A-type yttrium oxide (space group P-3m1, trigonal) by DFT-LDA => mean electronic relative permittivity 4.483, long-wavelength refractive index (mean over directions) 2.117, birefringence (extraordinary less ordinary index) -0.042 [lab value: Y2O3 (Ia-3): electronic permittivity = 3.7 (square of refractive index); Y2O3 (cubic, Ia-3): refractive index = 1.859 (ceramic, at 4000 nm)]
silica (SiO2) (space group Fddd, orthorhombic), +1% biaxial strain in the (001) plane by DFT (PBEsol) => mean electronic relative permittivity 2.368, long-wavelength refractive index (mean over directions) 1.539, lowest optical phonon at the zone centre (negative if imaginary) -26.60 cm⁻¹ [lab value: unstrained SiO2 (amorphous, fused silica): refractive index = 1.459 (fiber); unstrained SiO2 (phase not stated): electronic permittivity = 2.37]